We ran r2SCAN+rVV10 on the reaction C-H* + RuO4 → C-(RuO4·H)* on methyl-functionalized amorphous SiO2 (model of SiOCH) with 2.8 Si-CH3/nm² and 1.4 OH/nm² (lateral cell area: 1.45 nm²) (remark: one patch of a glass that a learned potential made; the slab may have a lower form) and found that its H–O separation at the saddle point for the bond that forms is 1.12 Å, its O–C separation at the saddle point for the bond that forms is 2.27 Å, its dTS(C–H) of the bond cleaved in the reaction is 1.49 Å, its lower limit of the transition-state imaginary frequency is 512 cm⁻¹ and its ΔZPE‡ relative to the separated reactants is -0.08 eV. When the gas-phase reaction Ru(C2H5)Cp(CO)2 → Ru(C2H5)(CO)2 + Cp is calculated with PBE0-D3(BJ) (remark: not checked against measurements), the reaction enthalpy at 298 K is 358.9 kJ/mol and the entropy of reaction at 298 K and 1 bar is 209 J/(mol K). We ran GGA-PBEsol on the band of the Si-H stretch of SiH bonded to three C (the higher in wavenumber of 2 such; 2 modes per cell) at the reacting site after the step SiH4(g) → SiH3* + H* (at two bonded surface atoms (bare Si and bare C)) on otherwise H-terminated 4H-SiC(11-20) (lateral cell size 1.1 nm²) (remark: the product may have lower forms) and found that its average length of the stretching bonds is 1.500 Å. When adsorbed CHOH on Mo(110) with preadsorbed F at 7.1 atoms/nm² (simulation cell of 1.12 nm² in the surface plane) is calculated with r2SCAN+rVV10//rev-vdW-DF2 (remark: the same calculation in rev-vdW-DF2 missed its lab check on clean surfaces; the layer rearranges into a higher form than its reference, and a lower one may exist), the energy of formation from CH4(g), H2O(g) and H2(g) is 1.18 eV. When an MFM capacitor at 0 V (ferroelectric: tetragonal P4mm PbTiO3 (001), both electrodes: Ag (001)) (17 cation planes thick, ending in PbO, fcc Ag strained to fit the film, abrupt single-domain model, at the interface that the polarization points toward) is calculated with r2SCAN+rVV10 (remark: not checked against measurements; the electrode is strained by up to 5.0%), the areal density of Pb(film)–Ag(electrode) contacts is 6.6 per nm², the smallest interatomic separation between film-side Pb and electrode-side Ag is 2.84 Å and the mean contact distance d(Pb_film–Ag_electrode) is 2.84 Å. We ran rev-vdW-DF2 on Ti(CH3C(CH2)CH3)(N(CH3)2)2Cl adsorbed on Al-terminated γ-TiAl(110) (remark: some starts fell apart, so it may be short-lived) and found that its intra-adsorbate Ti–H bond length is 2.11 Å, its longest C–C bond in the adsorbed species is 1.54 Å, its length of the longest Ti-N bond within the adsorbed species is 2.38 Å, its intra-adsorbate C–N bond length is 1.48 Å and its intra-adsorbate Ti–Cl bond length is 2.46 Å. When the Au_In defect in ZnInGaO4 (R3m, #160) is calculated with r2SCAN with HSE06 band edges, the highest thermodynamically stable charge state is 2 e and the lowest stable charge state is -1 e. When interstitial Ni in Al3Ni (Pnma) is calculated with LAK + defect scattering theory (remark: not checked against measurements), the Δρ0,avg/c in the dilute limit is 11.8 μΩ cm per at.%. When the reaction CHNH* → CH* + NH* on Co/Si-terminated CoSi2(110) is calculated with RPBE//rev-vdW-DF2 (remark: not checked against measurements), the reaction energy with each species adsorbed separately is -0.44 eV. When a self-supporting film (orientation (111), thickness 0.67 nm) of Ir (Fm-3m, #225) (3 atomic planes, ordered array of 7.8 O adatoms per nm² on the upper surface, at 300 K, current flow in the [10-1] direction) is calculated with PBEsol + non-self-consistent spin-orbit coupling on rescaled r2SCAN geometries (remark: not checked against measurements; functionals differ widely on its moments), the ballistic electrical conductance per unit transverse length is 12.1 G₀/nm, the Sharvin conductance per unit cross section GSh/A is 1.41 ×10¹⁵ S/m², the Sharvin conductance per unit area relative to the bulk value is 0.729, the σ/σ_bulk in the constant relaxation time approximation with τ = τ_bulk is 0.369 and the ballistic conductance ratio G/G_clean (same crystallographic direction) is 0.699. When bare tetragonal SrTiO3(001), SrO-ended is calculated with r2SCAN+rVV10 (remark: the real surface's reconstruction is left out; a thin slab's edges, which may be those of its other face), the EV relative to E_vac is -4.12 eV and the CBM energy relative to vacuum is -1.72 eV. When the vapor-phase conversion of MoO2Br2 and Al(C2H5)3 into MoO2(C2H5)Br and Al(C2H5)2Br by exchange of ligands is calculated with CCSD(T)//ωB97X-D3(BJ) (remark: not checked against measurements), the enthalpy of reaction at 298 K is -60.3 kJ/mol. We ran r²SCAN on La-substituted Hf site in an a-HfO2 stack with TiN(001) electrodes on both sides and 5.2 more O per square nanometre (2.9 Å from the terminating plane of the electrode at interface 1, local bonding 1 N + 7 O, density per area 8.6×10¹³ cm⁻²) (remark: one site in one model; includes a wider rearrangement of the stack; only its sign was checked against measurements) and found that its electron injection barrier shift (positive = EWF increase) is -0.15 eV. We ran optB88-vdW//rev-vdW-DF2 on the ring opening of adsorbed cyclo[SiSiSi] to adsorbed SiSiSi on Ru(10-15) (remark: the same calculation in rev-vdW-DF2 missed its lab check; an adsorbate's atoms are at most weakly bonded to each other) and found that its energy barrier for the surface reaction from the adsorbed initial state is 0.89 eV. We ran HSE on Zn-W co-doped wurtzite AlN with 6.25% Zn and 2.08% W on the cation sites (fully relaxed Al44Zn3WN48 supercell, one special quasi-random structure) (remark: not checked against measurements) and found that its unit-cell edge length a is 3.124 Å and its lattice constant c is 4.990 Å. We ran PBE0-D3(BJ)//ωB97X-D3(BJ) on the gas-phase dissociative electron attachment e⁻ + In(Me-amd) → In + Me-amd⁻ (Me-amd: N,N'-dimethylacetamidinato) (remark: not checked against measurements) and found that its 0 K thermochemical threshold energy is 1.56 eV.